DFT results

| crystal | case | theory | remark | average relative change in lattice parameter for an unconstrained cell [%] | relative change in lattice parameter per unit dopant concentration [Å^3] | calculated lattice-strain component of ΔEg upon doping [eV] |
|---|---|---|---|---|---|---|
| Tl-doped 3C-SiC (F-43m) with 6.25% of the C sites substituted (3.0×10²¹ cm⁻³) | periodic charge-neutral doping, pristine r2SCAN lattice constants | r2SCAN | not checked against measurements | 2.305 | 7.62 | 0.045 |